## C3H10Mn2N2Se2 (Cmc21)
r2SCAN+rVV10 results
mean Bader charge (N): -1.20 e
mean Bader charge (H): 0.17 e
mean Bader charge (Mn): 1.16 e
mean Bader charge (C): 0.23 e
mean Bader charge (Se): -1.16 e

## MgCdTe2 (Amm2)
r2SCAN+rVV10 results
electron density of states mass: 0.19 m_e
effective density of conduction states at 300 K: 2e+18 per cm³
distance to the next conduction band: 0.38 eV
hole mass: 0.72 m_e
hole density of states mass: 1.1 m_e
effective density of valence states at 300 K: 2.8e+19 per cm³

## AgInTeS (Cc)
r2SCAN+rVV10 shifted to the HSE06 gap results
refractive index at long wavelengths: 2.79
electronic permittivity: 7.76
refractive index at 589 nm: 3.11
birefringence at long wavelengths: 0.033
birefringence at 589 nm: 0.084
onset of direct absorption at 1 per μm: 1.30 eV

## La5Pd2Al (I4/mcm)
r²SCAN results
reflectance (450 nm): 53 %
reflectance (550 nm): 62 %
reflectance (633 nm): 63 %
reflectance (650 nm): 63 %

## Mo3Rh3Pt2 (Pmmm)
r²SCAN results
mean Bader charge (Mo): 0.86 e
mean Bader charge (Rh): -0.31 e
mean Bader charge (Pt): -0.83 e

## VIBr (P21/m)
HSE results
theoretical least direct gap: 3.85 eV
theoretical band gap with spin-orbit coupling: 3.83 eV

## ZrNiRuIn (F-43m)
r²SCAN results
mean Bader basin volume (Zr): 13.3 Å³
mean Bader basin volume (Ni): 14.9 Å³
mean Bader basin volume (Ru): 20.2 Å³
mean Bader basin volume (In): 16.7 Å³

## HfTiSi2 (Pmn21)
r²SCAN results
states at the Fermi level per eV per atom of its element (Hf 5d): 0.28
states at the Fermi level per eV per atom of its element (Ti 3d): 0.46
states at the Fermi level per eV per atom of its element (Si 3p): 0.048